First-principles data

tetragonal Ti$_5$InAl$_4$ in P4/mmm by r2SCAN => density 4.61 g/cm³, energy above competing phases 6 meV/atom, cohesive energy 4.42 eV/atom, states at Fermi level 0.79 per eV per atom
orthorhombic ZnAlAsS in Pmn2$_1$ by r2SCAN => magnetic moment 0.00 μB per atom
monoclinic HgSn$_3$SbAs (101) in P2$_1$/m by r2SCAN+rVV10 => surface energy 0.54 J/m²
cubic Cr$_4$SnS$_8$ in F-43m by r2SCAN => magnetic moment 0.00 μB per atom
TbFe₆Al₆ in Immm, #71 by r2SCAN => volume 14.2 Å³ per atom
tetragonal Ti$_2$ON in P4/mmm by r2SCAN => width of the clear window above the lowest plasmon 0.00 eV, chroma C* 8, lightness L* 94, redness a* 0.00, yellowness b* 8, least plasma energy over polarisations 6.24 eV
orthorhombic SmAlO$_3$ by HSE06 => formation energy -3.43 eV per atom; vs measured: formation enthalpy -1790 kJ/mol (perovskite, 298 K)
tetragonal Ba$_2$In$_7$Ge in P-4m2 by anisotropic Eliashberg theory in r2SCAN => superconducting temperature by anisotropic Eliashberg theory in r2SCAN 0.2 K
Mg2SnGeP4 in I-4 by strained cells' levels (r2SCAN, without spin-orbit coupling) => electrons' deformation potential 1.4 eV
BiInS3 in P21/m by r2SCAN+rVV10 => formation energy -0.59 eV per atom
MgHfO3 in R-3 by r2SCAN+rVV10 => magnetic moment 0.00 μB per atom
tetragonal ThPd$_4$ in P4/m by r2SCAN => bulk modulus 152 GPa
orthorhombic TiV$_2$O$_4$ (110) in Cmmm by r2SCAN+rVV10 => surface energy 1.59 J/m²
monoclinic Cu$_2$TcBr$_6$ in P2$_1$/c by r2SCAN => shear modulus 15 GPa, Young's modulus 39 GPa
NaCaTiTaO6 in Pc by r2SCANh (remark: without LO-TO splitting) => highest zone-center phonon 896 cm⁻¹
Mg3V2O8 in Cmce by r2SCAN+U with the gap of HSE06, with independent particles => film's extinction coefficient k at 248 nm 0.10, film's refractive index n at 248 nm 2.75
monoclinic DyCl$_3$ in C2/m, temperature: 300 by r2SCAN+rVV10 => lattice thermal conductivity along c at 300 K by the Boltzmann equation in r2SCAN 0.57 W/(m K)
monoclinic TeSe$_2$ in C2 by strained cells' levels (r2SCAN, without spin-orbit coupling) => holes' deformation potential 2.6 eV
rhombohedral Sc$_3$Ni$_2$ in R-3 by r2SCAN+rVV10 => density 4.70 g/cm³, energy above competing phases 40 meV/atom, cohesive energy 4.83 eV/atom, states at Fermi level 1.21 per eV per atom
hexagonal Ba$_3$As$_2$P (11-20) in P-62m by r2SCAN+rVV10 (remark: may be polar) => surface energy 0.80 J/m²
tetragonal MgTiIn$_2$ in P4/mmm by r2SCAN, with independent particles => film's extinction coefficient k at 365 nm 3.28, film's refractive index n at 365 nm 2.82
wurtz-stannite Cu$_2$CdSiS$_4$ by r2SCANh => static dielectric constant 8.6
Ca3YPd4 in P4/mmm by r2SCAN => density 6.10 g/cm³, energy above competing phases 2 meV/atom, cohesive energy 4.08 eV/atom, states at Fermi level 0.33 per eV per atom
tetragonal BaFeO$_4$ (001) in I4$_1$/a by r2SCAN => surface energy 0.39 J/m²
tetragonal AlTa$_2$O$_6$ in P4$_2$/mnm by HSE06, on the structure from r2SCAN => electronic permittivity 5.90
monoclinic Co$_4$MnS$_8$ in C2/m by r2SCAN => shear modulus 45 GPa, Young's modulus 111 GPa
orthorhombic BaMnS$_2$ in Pnma by r2SCAN+rVV10 => formation energy -1.83 eV per atom
Hf$_2$GeC MAX phase (10-10) by r2SCAN => surface energy 1.81 J/m²
Mg3Hg2Se5 in I-4m2 by r2SCAN, for one domain at 0 K => size of the longitudinal piezoelectric coefficient d along c 0.0 pC/N
rhombohedral La$_2$SeF$_4$ (10-11) in R-3m by r2SCAN => ionization energy 5.53 eV
cubic Gd$_3$GaO in Pm-3m by Boltzmann equation in the hybrid HSE06 => share of the lattice thermal conductivity that is tunnelling between modes at 300 K by the Boltzmann equation in HSE06 2.18 %, mean width of the phonons, as a share of their frequency, in HSE06 at 300 K 1.5 %
molybdite (MoO$_3$) by r2SCAN+D4 => density 4.76 g/cm³, energy above competing phases 26 meV/atom; vs measured: density 4.696 g/cm³ (299 K)